Calculated properties

RaCu2O3 (space group I4_1/amd, No. 141) by LDA+U → twist of the spin spiral, by the generalised Bloch theorem 365 ° per nm